Compound & Space group & Method & Remark & Mixing enthalpy with respect to P4̄3n Ag₃AsO₄ and P4̄3n Ag₃SbO₄ [meV/atom] \\
\hline
Ag₆SbAsO₈ & P23 & HSE06 & doubtful: it includes the strain energy of another functional's geometry & 4.398 \\